Calculated properties

At the B3LYP-D4/C-PCM with no outer waters level, the aqueous [Ni(C10H13N2O8)]⁻ ion (distorted octahedral, triplet, ligand bound by 2 amine N and 4 carboxyl O, protonated at carboxyl O; ligand, in any protonation state: ethylenediaminetetraacetate) shows a smallest bond length r(Ni–O) to a ligand carboxyl group of 2.043 Å, a Ni–O(ligand carboxyl) bond length (max.) of 2.199 Å, a minimum Ni–N(amine) bond distance of 2.088 Å and a longest Ni–amine N bond length of 2.132 Å.